V_O–N complex near the a-Al$_{2}$O$_{3}$/a-InGa$_{3}$Zn$_{2}$O$_{8}$ interface, in the amorphous Al$_{2}$O$_{3}$, 1.2 Å away from interface 1 | hybrid DFT (HSE06) (remark: one site in one model; this method missed its lab check) | E(+2/+1) − E$_{V}$, with E$_{V}$ of amorphous InGa$_{3}$Zn$_{2}$O$_{8}$ 1.44 eV
oxygen vacancy near the a-HfO$_{2}$/a-InGa$_{3}$Zn$_{2}$O$_{8}$ interface, 0.7 Å from interface 2 in a-InGa$_{3}$Zn$_{2}$O$_{8}$, coordinated by 1 Ga, 1 Hf and 1 Zn | hybrid DFT (HSE06) (remark: one site in one model; a metastable level; the glass itself may hold the carrier; this method missed its lab check) | E(+1/0) − E$_{V}$, with E$_{V}$ of amorphous InGa$_{3}$Zn$_{2}$O$_{8}$ 2.61 eV | separation between the amorphous InGa$_{3}$Zn$_{2}$O$_{8}$ conduction-band edge and the +1/0 trap level, E$_{C}$ − E$_{t}$ 0.26 eV | E(+1/0) − E$_{V}$, with E$_{V}$ of amorphous HfO$_{2}$ 2.52 eV | separation between the amorphous HfO$_{2}$ conduction-band edge and the +1/0 trap level, E$_{C}$ − E$_{t}$ 3.03 eV